Calculated properties

Q: What does r²SCAN on HSE06 geometries give for Be on Al's site next to S on N's site in wurtzite AlN [P63mc] (charge +1, spin 1/2, about Cs symmetry, nucleus: Al with 4 N at 1.87 to 1.90 Å, 1.9 Å from the atom with the most spin, mean of 2 alike)?
A: The quadrupole coupling eQVzz/h of ²⁷Al is 4.65 MHz and the net spin on the atom (in its Voronoi cell) is -0.003 electrons.

Q: What does ωB97M-V//r²SCAN+rVV10 give for the reaction O-H* + SiH(NMe2)3 → O-SiH(NMe2)2* + HNMe2 (first ligand exchange) on hydroxylated HfO2(-111) (monoclinic) with 2.3 terminal OH, 2.3 bridging OH and 2.3 H2O per square nanometre (1.31 nm² cell) (remark: r2SCAN+rVV10 missed its lab check on barriers)?
A: The activation barrier (largest rise from a minimum to a saddle) is 0.63 eV, the transition-state energy (relative to the separated reactants) is -0.28 eV, the reverse barrier (largest rise from a minimum to a saddle) is 1.34 eV and the overall barrier (largest rise from any state to a later one, desorption included) is 0.63 eV.

Q: What does HSE06 ΔSCF on r²SCAN+rVV10 geometries give for an S atom (bonded to H and C, and to Zr of the surface; donating an H bond to O) of intact adsorbed BuSH on hydroxylated monoclinic ZrO2(-111) surface (4.5 bridging OH/nm²) (coverage 0.75 per nm²) (remark: its lab check passed, but had no case like this; at best metastable, as a reacted form is lower; a bond of the surface opens)?
A: The core-level S 2p3/2 binding energy (from the vacuum level of the adsorbate-free surface, calibrated to one measured line) is 167.63 eV.

Task: estimate the hybrid DFT (HSE06) result for P_i in cristobalite-like GeSe2 [I-42d] (remark: a lower state may be missing; the guest may have taken a host atom's site; a charge may not be stable; the host's gap may be too narrow; this method missed its lab check).
Answer: transition level above valence band (+3/+1) 0.14 eV and transition level below conduction band (+3/+1) 2.31 eV

Task: estimate the DFT (PBEsol) result for Ge at the Mo(110)/TiN(111) coincidence interface with Ti-terminated TiN (one solute atom per 0.98 nm², matched at 14:13 surface cells, rotated by 0.8°, TiN strained by 0.2% and -2.7%) (remark: not checked against measurements; an idealized interface, with no sites tried inside the TiN).
Answer: segregation energy from a substitutional site in bulk Mo (negative if bound) (most stable site) -0.58 eV

Q: What does hybrid DFT (HSE06) give for the (Zn_Si + F_i) complex in c-Si (in its lowest form at each charge) (remark: the spin is unsure; a charge isn't stable at this strain)?
A: The change in formation energy at -1% strain under uniaxial stress along [110] in the most favourable orientation (charge +1, Fermi level at the valence band top) is 87 meV.

Q: What does DFT (PBEsol) give for an adsorbed W monomer on C-modified Pt(111) (¼ ML C) (remark: the same calculation in r2SCAN+rVV10 missed its lab check on metal adatoms; the added element's arrangement is assumed)?
A: The adsorption energy from the free atom (negative if bound) is -7.072 eV.

Task: estimate the DFT (r2SCAN) result for migration of the C interstitial in Al3 Ru2 [I4/mmm] (at the highest saddle for diffusion along [001], C next to 2 Ru and 2 Al).
Answer: Bader charge of C -1.66 e and Bader volume of C 11.6 Å³

Q: What does DFT (r2SCAN) give for an O atom (bonded to 2 In and 1 Zn; 3.99 Å from the defect) at an O vacancy holding one H (charge -1; as H on metal; the missing O was bonded to 1 In, 1 Ga and 1 Zn; nearest metals Ga at 1.5 Å, Zn at 1.9 Å, In at 2.0 Å, Zn at 3.4 Å and Zn at 3.7 Å) in a-InGaZnO (In:Ga:Zn = 2:1:2) (remark: such values missed their lab check; a learned potential made the glass; it may ionize in a larger cell; metals trap two of the electrons, and in HSE06 such forms are almost never as stable as charge +1)?
A: The quadrupole coupling C_Q of ¹⁷O is 4.90 MHz and the field-gradient asymmetry η is 0.77.

Task: estimate the HSE06 on r²SCAN geometries result for a Ga atom (bonded to 5 O; 2.70 Å from the defect) at interstitial H (charge +1; as a hydroxyl; nearest metals Ga at 2.4 Å, Ga at 2.4 Å, Ga at 2.5 Å, Ga at 2.5 Å and Ga at 2.6 Å) in amorphous Ga2O3 (remark: such values missed their lab check; a learned potential made the glass).
Answer: quadrupole coupling C_Q of ⁷¹Ga -7.1 MHz

Task: estimate the RPBE result for N1 Zr1 [Fm-3m] (in compression along [110], other stresses relaxed).
Answer: true compressive stress (at 12% compressive strain) 53.6 GPa, true compressive stress (at 14% compressive strain) 65.3 GPa, true compressive stress (at 16% compressive strain) 77.4 GPa, true compressive stress (at 18% compressive strain) 88.8 GPa and true compressive stress (at 20% compressive strain) 98.6 GPa

Task: estimate the DFT-LDA result for P42/nmc tetragonal ZrO2 containing 3.12% lanthanum and 3.12% vanadium on the metal sites (stress-free, one quasi-random Zr30LaVO64 cell) (remark: not checked against measurements).
Answer: mean optical permittivity 5.64

Task: estimate the DFT (r2SCAN) result for an O atom (bonded to 3 In; 3.22 Å from the defect) at an O vacancy (charge +2; the missing O was bonded to 1 In and 2 Zn; nearest metals Zn at 2.0 Å, Zn at 2.1 Å, In at 2.3 Å, Zn at 3.2 Å and In at 3.6 Å) in amorphous ternary oxide containing indium and zinc in a mole ratio of 5 to 1 (remark: such values missed their lab check; a learned potential made the glass).
Answer: quadrupole coupling C_Q of ¹⁷O 3.34 MHz and field-gradient asymmetry η 0.28

Q: What does r²SCAN+rVV10 give for the reaction AsHC(CH3)3* → AsH* + H* + CH2C(CH3)2(g) (β-hydride elimination; the group's β H atom goes to a surface P atom that is bonded to its site) at two bonded surface atoms (Ga-AsHC(CH3)3 and P-H) on otherwise uncovered (110) surface of GaP (1.25 nm² cell)?
A: The H-P distance at the transition state (a bond that the reaction forms) is 1.75 Å, the C-H distance at the transition state (a bond that the reaction breaks) is 1.33 Å, the As-C distance at the transition state (a bond that the reaction breaks, shorter of two) is 3.49 Å, the As-C distance at the transition state (a bond that the reaction breaks, longer of two) is 4.17 Å and the lower bound on the transition state's imaginary frequency is 813 cm-1.

Q: What does DFT (PBEsol) give for the band of the antisymmetric Ir-C stretch of CH bonded to two C and Ir (mixed with the skeletal bend at CH bonded to two C and Ir; rock of CH2 bonded to two C; the higher in wavenumber of 2 such; 2 modes per cell) at the reacting site after the step O-H* + Ir(EtCp)(cod) → O-Ir(cod)* + EtCpH (cod = 1,5-cyclooctadiene) on α-cristobalite SiO2(101) with 4.9 single silanols per nm² (1.6 nm² cell) (remark: such values missed their lab check in r2SCAN+rVV10; another conformer than in r2SCAN+rVV10; the product may have lower forms)?
A: The harmonic wavenumber (intensity-weighted mean) is 503 cm-1.

Task: estimate the r²SCAN on r²SCAN+rVV10 geometries result for intact adsorbed pyridine on fluorinated wurtzite ZnO(10-10), with 11.9 F per nm² (coverage 0.75 per nm²) (remark: the surface is metastable, as it has a lower form; a bond of the surface opens).
Answer: shift of the vacuum level by the adsorbate (relative to the adsorbate-free surface) -1.42 eV

Q: What does DFT (PBEsol) give for B transport along the Σ5 (001) twist grain boundary in fcc Ir (remark: the same calculation in r2SCAN missed its lab check; may depend on the cell's width)?
A: The migration barrier of the interstitial B (along [310]) is 1.72 eV.

Task: estimate the HSE06 on r²SCAN geometries result for an O atom (bonded to 3 Ga; to 2 Ga without the defect; 3.25 Å from the defect) at interstitial H (charge +1; as a hydroxyl; nearest metals Ga at 2.4 Å, Zn at 2.5 Å, Ga at 3.0 Å, Ga at 3.1 Å and Ga at 3.2 Å) in amorphous ternary oxide containing gallium and zinc in a mole ratio of 5 to 1 (remark: such values missed their lab check; a learned potential made the glass).
Answer: quadrupole coupling C_Q of ¹⁷O 5.07 MHz

Task: estimate the PBEsol ΔSCF on r²SCAN+rVV10 geometries result for a surface Ti atom (bonded to H and 5 N; level with the adsorbate-free surface's top heavy atom) beside the adsorbed product of the step H2O → OH* + H* (H2O dissociates at a bond to H) on clean TiN(100) slab (coverage 0.86 per nm²) (remark: its lab check passed, but had no case like this; its calibration, in a metal, may not carry over; the product may have lower forms).
Answer: core-level Ti 2p3/2 binding energy (from the Fermi level, calibrated to one measured line) 454.86 eV

Q: What does HSE06//r²SCAN+rVV10 give for initially bare anatase TiO2(001), after replacing 0.8 O per nm² by S (1.28 nm² cell) (remark: the starting surface has a lower form)?
A: The shift of the vacuum level from the unmodified surface (against the potential deep in the slab) is 0.37 eV.

Q: What does binary-encounter-Bethe (BEB) theory on Hartree-Fock orbitals with an ωB97M-V threshold give for gaseous AlMe(OSiMe3) (name: methyl(trimethylsiloxo)aluminium) (remark: this method missed its lab check)?
A: The peak total electron-impact ionization cross section is 19.1 Å².

Task: estimate the DFT (r2SCAN) result for vacancy-assisted Y migration in Al1 C1 Ti2 [P63/mmc] (on Al's site, paired with a vacancy of Al) (remark: not checked against measurements; activation energies built on it missed their lab check).
Answer: migration barrier (within the (001) plane) 0.79 eV and top of the highest hop in which the guest moves (above the lowest guest-vacancy pair) 0.35 eV

Q: What does a mean-field microkinetic model on RPBE//rev-vdW-DF2 (worse than guessing on published processes) give for ABC-type thermal ALD of Ni2Al3 (A = Ni(Me-amd)2, B = Al(CH3)3, C = H2) on Ni2Al3(10-11) with Al termination (doses: 10 Pa for 2 s then 100 Pa for 10 s then 100 Pa for 10 s, with 5 s purges, Me-amd: N,N'-dimethylacetamidinate) (remark: this model missed its lab check; growth from the precursor alone may be false; the precursor already loosens a ligand as it lands; the model has no sink for the precursor's carbon, so any that stays limits growth; saturation is unsure, as dense layers rebuild the surface; no growth of Ni2Al3, with solid AlN favoured; that may be false, as this functional puts deposition too far uphill; not yet steady; deposition starts late, within 200 more cycles)?
A: The net Al growth per cycle (100 °C) is 0.00 atoms/nm² and the net Ni growth per cycle (100 °C) is 0.091 atoms/nm².

Task: estimate the r²SCAN+rVV10 with HSE06 band edges result for Pt on Ge's site in Ge4SeS3 [P-1] (an ordered alloy, on the 2i site with 2 S + 1 Se neighbours at a mean 2.48 Å, in the growth that favours it most, with chemical potentials relative to the elements of -1.48 eV for Pt and 0 eV for Ge) (remark: the defect may not keep this charge in a larger cell; not checked against measurements).
Answer: formation energy with Fermi level at valence band top (charge +2) 2.47 eV

Task: estimate the optB88-vdW//rev-vdW-DF2 result for the reaction CHCHCHCHCCHCH* → CHCHCCHCHCHC* + H* on Rh(100) (remark: the same calculation in rev-vdW-DF2 missed its lab check).
Answer: activation barrier from the adsorbed reactant 0.67 eV

Q: What does PBEsol on r²SCAN geometries give for Au on C's site in Ta2C [P-3m1] (remark: not checked against measurements)?
A: The solution energy (against bulk Au and diamond) is 7.94 eV.

Q: What does hybrid DFT (HSE06) give for B on Mg's site next to a vacancy of O in MgO [Fm-3m] (charge +2, spin 1/2, about Cs symmetry, nucleus: O with 6 Mg at 2.08 to 2.13 Å, 3.67 Å from the atom with the most spin)?
A: The net p spin on the atom (in its PAW sphere) is 0.012 electrons.

Task: estimate the HISS result for Cl on C's site next to interstitial H in 4H-SiC [P63mc] (on the hexagonal site of C, net spin 0 μB at charge 0 and 1 μB at charge -1) (remark: a lower electronic state was found; depends on the cell's size; such values missed their lab check).
Answer: vertical photoionization energy (electron release from charge -1) 1.07 eV and vertical emission energy if radiative (hole capture at charge -1) 2.61 eV

Q: What does ωB97X-D3(BJ) give for the reactant complex of the gas-phase ligand exchange NbH3Cp2 + Zn(C2H5)2 → NbH2(C2H5)Cp2 + ZnH(C2H5) (singlet)?
A: The Zn-H distance (bond that the reaction forms) is 1.95 Å and the Zn-H Mayer bond order (bond that the reaction forms) is 0.18.

Task: estimate the HSE06 ΔSCF result for a Hf atom (bonded to 6 O at 2.05 to 2.14 Å; 2.3 Å from the defect's centre; 1.2 Å into the amorphous HfO2 from the interface) at an O vacancy (charge +2; 0.7 Å into the amorphous In3GaZn2O8 from the interface) in a stack of amorphous HfO2 on amorphous In3GaZn2O8 (remark: atoms' shifts narrowly missed their lab check; one small model of the interface; the frozen core made Hf's shifts 21% too large in test molecules).
Answer: core-level Hf 4f binding-energy shift (relative to the same atom without the defect) 0.51 eV

Q: What does r²SCAN+rVV10//rev-vdW-DF2 give for the reaction Mo(NH3)P(PF3)* → MoP(PF3)* + NH3* on Mo/N-terminated β-Mo2N(001) (remark: this method puts whole depositions too far uphill; the program warned about an electronic state)?
A: The reaction energy (each species adsorbed separately) is 0.06 eV.

Q: What does HSE06-D3(BJ)//r²SCAN+rVV10 give for the etch step (*NH)2(*O)Si(OH) + HF(g) + NH3(g) → (*NH)2SiF(OH) + *OH + NH3(g) (HF breaking the Si-O back bond, with NH3 as the proton's relay) on amorphous Si2N2O with 1.7 × 10¹⁴ NH2/cm², 3.4 × 10¹⁴ OH/cm² and 3.4 × 10¹⁴ NH/cm² (at the Si that starts bonded to O at 1.62, O at 1.66, N at 1.70 and N at 1.73 Å, whose 1.66 Å bond breaks, 1.18 nm² cell) (remark: its edge-sharing tetrahedra may be unusually reactive; one patch of a glass that a learned potential made; one site of one small amorphous model; the surface is metastable, as it has a lower form)?
A: The theoretical gap of the thin slab with its surface states (after the step, with any gaseous product gone) is 5.26 eV, the highest occupied level of the slab (after the step, with any gaseous product gone, relative to vacuum) is -6.55 eV and the lowest unoccupied level of the slab (after the step, with any gaseous product gone, relative to vacuum) is -1.29 eV.